Calculated properties

Compound  Symmetry  Case  Method  Remark  Result
amorphous In-Ga oxide (In:Ga = 2:1)  -  O atom (bonded to 3 In and 1 Ga; 3.02 Å from the defect) at interstitial H (charge -1; as a hydroxyl; nearest metals In at 2.4 Å, In at 2.5 Å, In at 2.5 Å, In at 2.9 Å and Ga at 3.2 Å)  r2SCAN  not checked against measurements; a learned potential made the glass; it may ionize in a larger cell; metals trap two of the electrons, and in HSE06 such forms are almost never as stable as charge +1; includes a lasting rearrangement of the glass; without the cell's charged background, about 0.2 eV higher per unit of positive charge; with the core hole its sign may differ  initial-state O 1s binding-energy shift (relative to its element's mean in the defect-free film) 0.35 eV; initial-state O 1s binding-energy shift (relative to the same atom without the defect) -0.07 eV
amorphous In-Ga-Zn-O (In:Ga:Zn = 5:1:6)  -  In atom (bonded to 5 O and 1 H; to 5 O without the defect; 1.86 Å from the defect) at an O vacancy holding two H (charge 0; as two H on metals; the missing O was bonded to 4 Zn; nearest metals Zn at 1.9 Å, Zn at 1.9 Å, Zn at 1.9 Å, Zn at 2.2 Å and Ga at 3.5 Å)  r2SCAN  such values missed their lab check, which had only other elements; a learned potential made the glass  quadrupole coupling C_Q of ¹¹⁵In -225 MHz; field-gradient asymmetry η 0.15
β-Ga2O3 (C2/m) with Re on 4.17% of the Ga sites (1.6×10²¹ cm⁻³)  -  periodic array of neutral dopants, site beside 6 O, at the undoped r2SCAN lattice, site symmetry m, no spin-orbit coupling  HSE06 on r²SCAN geometries  not checked against measurements  theoretical mean energy of the minority-spin Re d level in the gap (above the valence band edge) 4.04 eV; theoretical bottom of the minority-spin Re d level in the gap (above the valence band edge) 4.01 eV; theoretical top of the minority-spin Re d level in the gap (above the valence band edge) 4.08 eV; filling of the minority-spin Re d level in the gap 100 %; share on Re of the minority-spin Re d level in the gap 83 %
amorphous Ga-Zn-O with Ga:Zn = 2:1  -  O atom (bonded to 2 Ga and 1 Zn; 2.89 Å from the defect) at an O vacancy (charge 0; the missing O was bonded to 2 Ga and 1 Zn; nearest metals Ga at 1.5 Å, Ga at 1.6 Å, Zn at 2.4 Å, Zn at 3.1 Å and Ga at 3.2 Å)  HSE06 on r²SCAN geometries  such values missed their lab check; a learned potential made the glass  quadrupole coupling C_Q of ¹⁷O 4.96 MHz
O vacancy near the interface of SiO2 deposited on the polar faces of Al0.25Ga0.75N  -  Al0.25Ga0.75N(000-1) N-face/amorphous SiO2, interface 2, 1.8 Å into the SiO2, site with 1 Ga + 1 Si nearest neighbours  HISS  one site in one model; a metastable level in HSE06; the defect moves or rebonds away from this site; not converged with the cell's size; the same calculation in HSE06 missed its lab check  transition level above valence band of Al0.25Ga0.75N (+2/+1) 3.52 eV; transition level above valence band of Al0.25Ga0.75N (+1/0) 1.68 eV
wurtzite ZnO  -  v(O)-N(O), charge +1, Cs symmetry, local vibrational mode: the 2nd highest of 3 found about its light atoms  PBEsol at r²SCAN's lattice  its lab check passed, but had no case like this; may lie within the host's longitudinal optical band  harmonic wavenumber 597 cm-1
an O vacancy near the interface of amorphous La2O3 on amorphous HfO2  -  5.7 Å into the amorphous La2O3 from interface 1, at a site bonded to 4 La  HSE06  one site in one model; shallow levels aren't counted; the defect moves or rebonds away from this site; includes a wider rearrangement of the stack; a charge that is stable in HSE06 wasn't tried in r2SCAN; a lower structure may be missing  stable charge with the Fermi level at the VBM of amorphous La2O3 2 e; stable charge with the Fermi level at the CBM of amorphous La2O3 -2 e
adsorbate-free Rh(111)  -  band of the C-C stretch of CH bonded to two C and Co (mixed with the bend of CH bonded to two C and Co; the higher in wavenumber of 2 such; 2 modes per cell) at the reacting site after the step CoCp(CO)2 → Co(C5H5)(CO)* + CO*, slab model with a cell area of 1.0 nm²  r²SCAN+rVV10  not checked against measurements; the product may have lower forms  infrared intensity (per cell, field normal to the surface) 0.1 km/mol
InGaZnO4 in a low-density amorphous state at 5.53 g/cm³  -  O atom (bonded to 2 In, 1 Ga and 1 Zn; 3.23 Å from the defect) at an O vacancy with one H 4.3 Å away (charge +1; as H on metal; the missing O was bonded to 3 Ga and 1 Zn; the metals nearest to the vacant site are Ga at 2.1 Å, Zn at 2.2 Å, Ga at 2.4 Å, Ga at 2.5 Å and Ga at 3.1 Å)  LAK on r²SCAN geometries  such values missed their lab check; a learned potential made the glass; the structure isn't a minimum in HSE06  quadrupole coupling C_Q of ¹⁷O 3.35 MHz
HfHCpCl2 adsorbed on Hf/N-terminated HfN(100)  -  -  rev-vdW-DF2  -  shortest bond from adsorbate Hf to surface N 2.24 Å; shortest bond from adsorbate Hf to surface Hf 3.08 Å; shortest bond from adsorbate Cl to surface Hf 2.56 Å; shortest bond from adsorbate H to surface Hf 1.99 Å; longest Hf-C bond length within the adsorbate 2.51 Å; longest C-C bond length within the adsorbate 1.43 Å
hexagonal IrAl3  P63/mmc, #194  substrate-free layer, 1.94 nm thick, parallel to the (10-10) plane, 16 atomic planes thick, aluminum outermost on each side  PBEsol on rescaled r²SCAN geometries  this method missed its lab check on elements' work functions; partly reconstructed from the ideal cut  work function 4.28 eV
O-vacancy defect near the HfO2(100) (orthorhombic)/SiO2 (amorphous) interface  -  distance into orthorhombic HfO2 from interface 1: 3.0 Å, site with 4 Hf bonds  HSE06  one site in one model; shallow levels aren't counted  stable charge with the Fermi level at the VBM of orthorhombic HfO2 2 e; stable charge with the Fermi level at the CBM of orthorhombic HfO2 -2 e
clean Si(111)-2×2 with adatoms  -  reaction GeH3CH3(g) → GeH2CH3* + H* (dissociative adsorption; GeH2CH3 goes to the Si rest atom and H to the Si adatom) at an adatom and the nearest rest atom (bare Si and bare Si), 1.54 nm² cell  r²SCAN+rVV10  this method missed its lab check on barriers  activation barrier (from the adsorbed state) 0.76 eV; transition-state energy (relative to the separated reactants) 0.43 eV; reverse barrier 2.56 eV; overall barrier (largest rise from any state to a later one) 0.76 eV
an As vacancy near the interface of Al2O3 on In0.5Ga0.5As(110)  -  3.1 Å into the In0.5Ga0.5As from interface 1, the upper (110) face of In0.5Ga0.5As against Al2O3, at a site bonded to 2 Ga + 2 In  HSE06  one site in one model  net spin moment (charge state +3) 0.00 μB; shortest distance across the vacancy, Ga-In (charge state +3) 2.92 Å
RhAl  Pm-3m  in shear on (110) along [001], other stresses relaxed  r2SCAN  past the first instability in r2SCAN  strain energy (at 21% shear strain) 179.3 meV/atom; strain energy (at 24.5% shear strain) 228.6 meV/atom; strain energy (at 28% shear strain) 278.8 meV/atom; strain energy (at 31.5% shear strain) 328.5 meV/atom; strain energy (at 35% shear strain) 376.9 meV/atom
amorphous In-Ga-Zn-O (In:Ga:Zn = 2:1:3)  -  Ga atom (bonded to 4 O; to 5 O without the defect; 2.44 Å from the defect) at an O vacancy (charge +2; the missing O was bonded to 2 Ga and 2 Zn; nearest metals Ga at 2.1 Å, Zn at 2.2 Å, Zn at 2.4 Å, Ga at 2.4 Å and Zn at 3.2 Å)  LAK on r²SCAN geometries  such values missed their lab check; a learned potential made the glass  quadrupole coupling C_Q of ⁷¹Ga 30.4 MHz
isolated Pt(ads) at step B (triangular microfacet) of Pd(111)  -  -  PBEsol  the same calculation in r2SCAN+rVV10 missed its lab check on metal adatoms; the adatom is metastable, as it's lower once it enters or rearranges the surface; the program warned about an electronic state  adsorption energy at the step's foot, from the free atom (negative if bound) -5.645 eV
amorphous Ga-Zn-O with Ga:Zn = 1:5  -  Zn atom (bonded to 4 O; 3.98 Å from the defect) at an O vacancy (charge +2; the missing O was bonded to 4 Zn; nearest metals Zn at 2.1 Å, Zn at 2.4 Å, Zn at 2.6 Å, Zn at 3.0 Å and Ga at 3.2 Å)  r2SCAN  such values missed their lab check; a learned potential made the glass; includes a lasting rearrangement of the glass  quadrupole coupling C_Q of ⁶⁷Zn 16.8 MHz; field-gradient asymmetry η 0.36
amorphous In-Ga-Zn-O (In:Ga:Zn = 1:2:1)  -  Zn atom (bonded to 4 O at 1.89 to 2.24 Å), quenched sample no. 8, free of defects  r²SCAN with semicore states  such values missed their lab check; a learned potential made the glass  quadrupole coupling C_Q of ⁶⁷Zn 31.6 MHz
InAs(110) surface, no adsorbates or surface termination groups  -  reaction NH3 → NH2* + H* (dissociative adsorption), 1.57 nm² simulation cell  r²SCAN+rVV10  -  H-As distance at the transition state (a bond that the reaction forms) 1.65 Å; N-In distance at the transition state (a bond that the reaction forms) 2.10 Å; H-N distance at the transition state (a bond that the reaction breaks) 1.64 Å; lower bound on the transition state's imaginary frequency 567 cm-1
HfO2  Pca21  Sr on Hf's site next to interstitial H, charge 0, spin 1/2, about C1 symmetry, nucleus: O with 1 O at 2.06 Å, 2 Hf at 2.08 to 2.09 Å and 1 Sr at 2.32 Å, with the most spin  HSE06  this charge is never the stable one; the electron may be partly the host's own  isotropic ¹⁷O hyperfine coupling a -57.4 MHz; axial ¹⁷O hyperfine coupling b (A∥ = a + 2b) -96.6 MHz; quadrupole coupling eQVzz/h of ¹⁷O -9.87 MHz; field-gradient asymmetry η 0.40; net spin on the atom (in its Voronoi cell) 0.595 electrons; net s spin on the atom (in its PAW sphere) 0.011 electrons
the reaction SiH2I2* → SiHI2* + H* on Co/Si-terminated CoSi(100) precovered with 5.1 I per nm²  -  1.17 nm² cell  harmonic transition-state theory on r²SCAN+rVV10//rev-vdW-DF2  the same calculation in rev-vdW-DF2 missed its lab check on clean surfaces' barriers; the layer rearranges into a higher form than its reference, and a lower one may exist; the search may have missed a lower arrangement of the layer; the slab's lower magnetic state isn't used  log10 of the backward rate constant in s⁻¹ (300 °C, per site at unit coverages) 11.4
hydroxylated monoclinic ZrO2(-111) with 4.5×10¹⁴ cm⁻² bridging OH groups  -  reaction O-Zr(C5H5)(NMe2)2* + OH → O-Zr(C5H5)(NMe2)(OH)* + NMe2 (ligand's substitution by a radical; following O-H* + ZrCp(NMe2)3 → O-Zr(C5H5)(NMe2)2* + HNMe2; the grafted Zr is bonded to two O of the surface), 1.33 nm² simulation cell  r²SCAN+rVV10  -  zero-point correction to the reaction energy (from the separated reactants to the separated products) -0.02 eV
amorphous In-Ga-Zn-O (In:Ga:Zn = 1:3:2)  -  O atom (bonded to 2 Ga and 1 Zn at 1.82 to 1.96 Å), quenched sample no. 8, free of defects  r²SCAN with semicore states  such values missed their lab check; a learned potential made the glass  quadrupole coupling C_Q of ¹⁷O 5.36 MHz